First-principles data

r²SCAN gives HfAu5 (Cmmm) an absorption of a small sphere in water (400 to 700 nm) of 18 μm²/μm³ and an absorption of a small sphere in water (700 to 1350 nm) of 5.5 μm²/μm³.
r²SCAN+rVV10 predicts that Sn4SbTe2Se (P2/m) has an absorption of a small sphere in water (400 to 700 nm) of 8.5 μm²/μm³ and an absorption of a small sphere in water (700 to 1350 nm) of 2.0 μm²/μm³.
r²SCAN gives GdTiGe (I4/mmm) an absorption of a small sphere in water (400 to 700 nm) of 15 μm²/μm³ and an absorption of a small sphere in water (700 to 1350 nm) of 5.2 μm²/μm³.
r²SCAN gives BaPd2Ga2Al (Cmcm) an absorption of a small sphere in water (400 to 700 nm) of 20 μm²/μm³ and an absorption of a small sphere in water (700 to 1350 nm) of 6.2 μm²/μm³.
r²SCAN gives Y2Ir5B4 (Fmmm) an absorption of a small sphere in water (400 to 700 nm) of 13 μm²/μm³ and an absorption of a small sphere in water (700 to 1350 nm) of 3.6 μm²/μm³.
r²SCAN gives NbV3Mn4 (Pmmm) an absorption of a small sphere in water (400 to 700 nm) of 10 μm²/μm³ and an absorption of a small sphere in water (700 to 1350 nm) of 6.5 μm²/μm³.
r²SCAN predicts that Sc2CuAg (P4/mmm) has an absorption of a small sphere in water (400 to 700 nm) of 27 μm²/μm³ and an absorption of a small sphere in water (700 to 1350 nm) of 9.0 μm²/μm³.
r²SCAN gives Ca2TaPt3Si4 (P-4m2) an absorption of a small sphere in water (400 to 700 nm) of 20 μm²/μm³ and an absorption of a small sphere in water (700 to 1350 nm) of 5.4 μm²/μm³.
r²SCAN predicts that ScCoNiP2 (I-4m2) has an absorption of a small sphere in water (400 to 700 nm) of 16 μm²/μm³ and an absorption of a small sphere in water (700 to 1350 nm) of 4.4 μm²/μm³.
r²SCAN gives MgNi2-type ThMg2 an absorption of a small sphere in water (400 to 700 nm) of 15 μm²/μm³ and an absorption of a small sphere in water (700 to 1350 nm) of 3.2 μm²/μm³.
r²SCAN predicts that ScCu2Zn5 (Immm) has an absorption of a small sphere in water (400 to 700 nm) of 15 μm²/μm³ and an absorption of a small sphere in water (700 to 1350 nm) of 4.2 μm²/μm³.
r²SCAN predicts that Y2ScAu (Imm2) has an absorption of a small sphere in water (400 to 700 nm) of 24 μm²/μm³ and an absorption of a small sphere in water (700 to 1350 nm) of 7.0 μm²/μm³.
r²SCAN predicts that PdGa6Al (C2/m) has an absorption of a small sphere in water (400 to 700 nm) of 8.1 μm²/μm³ and an absorption of a small sphere in water (700 to 1350 nm) of 3.0 μm²/μm³.
r²SCAN predicts that Pd7InAs2 (I4/mmm) has an absorption of a small sphere in water (400 to 700 nm) of 20 μm²/μm³ and an absorption of a small sphere in water (700 to 1350 nm) of 4.2 μm²/μm³.
r²SCAN predicts that Zr2Co2Au (P4/mbm) has an absorption of a small sphere in water (400 to 700 nm) of 12 μm²/μm³ and an absorption of a small sphere in water (700 to 1350 nm) of 4.4 μm²/μm³.
r²SCAN predicts that Sr2Ag3Al (Cm) has an absorption of a small sphere in water (400 to 700 nm) of 29 μm²/μm³ and an absorption of a small sphere in water (700 to 1350 nm) of 5.3 μm²/μm³.